| formula | space group | case | theory | result |
|---|---|---|---|---|
| Rh$_2$Sn$_3$ | P6$_3$/mmc | (11$\bar{2}$0) facet, 8.3 Å thick | DFT-HSE06 | computed bandgap energy 0.00 eV |
| Cd2SSe | Pm | Cu substituting for Cd (site 1 of 6), 1 in 12 | DFT-r2SCAN | ΔE$_{sub}$ 1.63 eV |